Compound & Space group & Method & Calculated band gap [eV] \\
\hline
YNiGa & P63/mmc & PBEsol+DMFT & 0.00 \\